Calculated properties

formula	case	method	remark	E_des(etch product) [eV]
chlorinated monoclinic HfO2(-111), with 9.2 Cl per nm²	reaction Hf(CF3COO)3* + Cl* → Hf vacancy + HfCl(CF3COO)3(g) at a top Hf atom (originally bonded to 4 O and 3 Cl), 1.31 nm² cell	RPBE//r2SCAN+rVV10	not checked against measurements; includes the strain of a crowded layer; may include a rearrangement of the surface	-0.78
GaF3(01-12) at its sixfold site	reaction GaBr3* → Ga vacancy + GaBr3(g) at a top Ga atom (originally bonded to 6 F), 2.01 nm² cell	rev-vdW-DF2//r2SCAN+rVV10	not checked against measurements; a state may be metastable	1.97
HfF₄(100) with an extra HfF₄ formula unit	reaction Hf(HCOO)2* + 2 F* → HfF2(HCOO)2(g) at the added Hf atom (originally bonded to 6 F), 1.52 nm² cell	ωB97M-V//r2SCAN+rVV10	not checked against measurements	3.68
amorphous ZrF4	reaction Zr(CO)2* + 4 F* → Zr vacancy + ZrF4(CO)2(g) at a top Zr atom (originally bonded to 6 F), 1.39 nm² cell	rev-vdW-DF2//r2SCAN+rVV10	not checked against measurements; one site of one small amorphous model	2.46
fluorinated m-ZrO₂(-111), F areal density 18.0 × 10¹⁴ cm⁻²	reaction Zr(NMe2)3* + F* → Zr vacancy + ZrF(NMe2)3(g) at a top Zr atom (originally bonded to 6 F; already out on the surface, 6.4 Å from its lattice site), in a rebuilt form of the surface, 1.33 nm² cell	RPBE//r2SCAN+rVV10	not checked against measurements; the last uptake includes an O atom's return to its site; the surface has many rebuilt forms, and lower ones may exist; the surface is metastable, as it has a lower form	0.66
LaCl₃(10-10)	reaction LaBr* + 2 Cl* → La vacancy + LaCl2Br(g) at a top La atom (originally bonded to 8 Cl), 1.96 nm² cell	RPBE//r2SCAN+rVV10	not checked against measurements	2.21
fluorine-passivated α-Al₂O₃(0001) with 10.2 fluorine atoms per nm²	reaction Al(OiPr)2* + F* → Al vacancy + AlF(OiPr)2(g) at a top Al atom (originally bonded to 3 F and 3 O), in a rebuilt form of the surface, 1.37 nm² cell	rev-vdW-DF2//r2SCAN+rVV10	not checked against measurements; the surface has many rebuilt forms, and lower ones may exist	6.06
NiCl₂(10-14) with an extra NiCl₂ formula unit	reaction Ni(Me2amd)* + Cl* → NiCl(Me2amd)(g) (Me2amd = N,N'-dimethylacetamidinate) at the added Ni atom (originally bonded to 4 Cl), 1.44 nm² cell	ωB97M-V//r2SCAN+rVV10	not checked against measurements	2.36